Calculated properties

thiospinel CuTi2S4
functional: DFT-PBEsol
bulk modulus: 108 GPa

Hg4CdTeSe4 (space group I-4m2)
functional: r2SCAN+rVV10
elongation of the equilibrium shape: 1
flatness of the equilibrium shape: 1.37
share of the equilibrium shape on its main form of face: 42 %
mean surface energy of the equilibrium shape: 0.30 J/m²
formation energy of a 5 nm particle: -0.232 eV per atom
sphericity of the equilibrium shape: 0.90

La-Pb compound La31Pb (space group Pm-3m, no. 221)
functional: DFT-r2SCAN
density: 6.45 g/cm³
cohesive energy: 3.94 eV/atom
states at Fermi level: 1.64 per eV per atom

Zn8Ga16Ge7N32Te (space group I-42m), no spin
functional: r2SCANh
volume: 11.5 Å³/atom

chalcopyrite zinc silicon arsenide
functional: DFT-r2SCAN
formation energy: -0.28 eV/atom
measured: formation enthalpy -92.9 kJ/mol

calcium iron molybdenum oxide (Ca2FeMoO6) (space group P21/c, no. 14)
functional: DFT-HSE06
formation energy: -2.42 eV/atom

AlSiCN (space group P3m1, no. 156)
functional: DFT-PBEsol
density: 3.23 g/cm³
energy above competing phases: 34 meV/atom

Zr4N3 (space group C2/m), (101) surface
functional: DFT-r2SCAN
work function: 2.97 eV

Zr-Rh-Al compound Zr6Rh7Al16 (space group Fm-3m, no. 225)
functional: DFT-r2SCAN
remark: the magnetic order is undecided
largest atomic moment: 0.17 μB
magnetisation: 0.06 T
size of the spin polarisation at Fermi level: 9 %

GdTaSi (space group P4/nmm)
functional: DFT-r2SCAN
density: 9.64 g/cm³
energy above competing phases: -21 meV/atom
cohesive energy: 6.19 eV/atom
states at Fermi level: 0.25 per eV per atom

HoSeBr (space group Pmmn, no. 59), (001) surface
functional: r2SCAN+rVV10
surface energy: 0.12 J/m2

Ca8La8CdCo7Nb8O48 (space group P1, no. 1)
functional: r2SCAN+U
bulk modulus: 157 GPa

HgCdTeS (space group Pmc21, no. 26)
functional: r2SCAN+rVV10
net magnetic moment: 0.00 μB/atom

Nb3Be3Ga2 (space group Cmcm), (001) surface
functional: DFT-r2SCAN
remark: on (001), O next to Be, H to Nb
barrier to splitting adsorbed H2O in r2SCAN: 0.33 eV
transition-state energy for splitting H2O in r2SCAN: -0.663 eV

lanthanum silicide (La3Si4) (space group Immm, no. 71)
functional: DFT-r2SCAN
remark: the magnetic order is undecided
largest atomic moment: 0.10 μB
magnetisation: 0.04 T
size of the spin polarisation at Fermi level: 23 %

Pt-Zn-Sn compound Pt2Zn3Sn2 (space group P63/mmc, no. 194)
functional: DFT-r2SCAN
formation energy: -0.47 eV/atom